Calculated properties

1. bare β-Si3N4(10-10), surface N atom (bonded to 3 Si, and to Hf of the adsorbate; 0.3 Å below the adsorbate-free surface's top heavy atom) beside reacted HfCl4 (split into Cl2Hf (on N and Si) and 2 × Cl (on Si)), coverage 0.76 per nm²: r²SCAN ΔSCF on r²SCAN+rVV10 geometries (remark: its lab check passed, but had no case like this; other products may be lower) N 1s XPS binding energy referred to the vacuum level of the surface before adsorption and calibrated to a single measured peak 404.50 eV, N 1s BE shift from the substrate signal 0.99 eV, initial-state term of ΔEB(N 1s) relative to the substrate line 1.06 eV, final-state (screening) contribution to the N 1s binding energy shift from the substrate line -0.07 eV
2. amorphous SiO2 with a surface OH density of 4.1 nm⁻², N atom (in C8H20HfN2; bonded to 2 C and Hf; one of 2 alike) of the adsorbed product of the step O-H* + O-Hf(NEt2)3* → (O)2Hf(NEt2)2* + HNEt2 (earlier: Hf(NEt2)4 binds at O-H and loses NEt2 as HNEt2), adsorption density 0.69 nm⁻²: r²SCAN ΔSCF on r²SCAN+rVV10 geometries (remark: its lab check passed, but had no case like this; one small patch, and a learned potential made the glass; the surface is metastable, as it has a lower form; the product may have lower forms) N 1s XPS binding energy referred to the vacuum level of the surface before adsorption and calibrated to a single measured peak 402.71 eV